At the r2SCAN shifted to the HSE06 gap level, Na4GaRh3S8 (space group R-3m) shows a refractive index at 589 nm (E ⊥ c) of 3.26 and a refractive index at 589 nm for light polarized along c of 2.73.